First-principles data

DFT (r2SCAN) gives Sr$_{6}$S$_{5}$Se (space group C2/m, no. 12) ((001) in-plane biaxial strain of +2.25%) a lowest optical phonon at the zone centre (negative if imaginary) of 91.78 cm⁻¹.

rVV10 predicts that Cu$_{2}$MoBr$_{6}$ (copper molybdenum bromide) (space group R$\bar{3}$, no. 148) ((0001) in-plane biaxial strain of -1.2%) has a lowest optical phonon at the zone centre (negative if imaginary) of 41.94 cm⁻¹.

DFT (r2SCAN) predicts that Ba2Sb2O7 (space group Imma) has a lowest optical phonon at the zone centre (negative if imaginary) of 41.96 cm⁻¹.

DFT-PBEsol gives Cs$_{2}$AuBr (cesium gold bromide) (space group R3m, no. 160) a lowest optical phonon at the zone centre (negative if imaginary) of 41.93 cm⁻¹.

hybrid DFT (HSE06) gives HgSiF$_{6}$ (space group R$\bar{3}$, no. 148) (with the lattice vectors of HgGeF$_{6}$) a lowest optical phonon at the zone centre (negative if imaginary) of 68.13 cm⁻¹.

vdW-DF3-opt2 predicts that Rb$_{4}$TeSe (space group P4/mmm, no. 123) has a lowest optical phonon at the zone centre (negative if imaginary) of 50.76 cm⁻¹.

DFT (r2SCAN) gives L11 PtPd (space group R$\bar{3}$m, no. 166) a lowest optical phonon at the zone centre (negative if imaginary) of 102.0 cm⁻¹.

DFT (r2SCAN) predicts that Li$_{2}$PtS$_{2}$ (lithium platinum sulfide) (space group Cmc2$_{1}$, no. 36) has a lowest optical phonon at the zone centre (negative if imaginary) of 11.43 cm⁻¹, a mean electronic relative permittivity of 7.303 and a long-wavelength refractive index (mean over directions) of 2.702.

SevenNet-0 (machine-learned potential) predicts that the Fe-Pt-Ni compound FePtNi$_{10}$ (space group C2/m, no. 12) (uniaxial strain ε = -1.6% along [010]) has a lowest optical phonon at the zone centre (negative if imaginary) of 89.07 cm⁻¹.

DFT (r2SCAN) predicts that CdN$_{6}$ (cadmium nitride) (space group C2, no. 5) (P = 15 GPa) has a lowest optical phonon at the zone centre (negative if imaginary) of 71.00 cm⁻¹, a mean electronic relative permittivity of 4.416 and a long-wavelength refractive index (mean over directions) of 2.101.

r²SCAN+D3(BJ) gives SeS (space group P1) (remark: doubtful: it relaxed to a cell whose proportions differ from the given one's by over 8%) a lowest optical phonon at the zone centre (negative if imaginary) of 64.93 cm⁻¹.

DFT (r2SCAN) gives the Sc-Cd-Ni compound ScCdNi$_{4}$ (space group F$\bar{4}$3m, no. 216) (uniaxial strain ε = +2% along [001]) a lowest optical phonon at the zone centre (negative if imaginary) of 128.2 cm⁻¹.